rev-vdW-DF2 gives the CH$_3$CHCH$_2$N(CH$_3$)CH$_3$ adsorbate on the Ni/Si-terminated NiSi(111) facet a shortest adsorbate-to-substrate C–Si bond distance of 1.93 Å, a shortest adsorbate-to-substrate N–Ni bond distance of 2.22 Å, a length of the longest C-C bond within the adsorbed species of 1.53 Å and a r$_{max}$(C–N), adsorbate-internal bonds of 1.49 Å.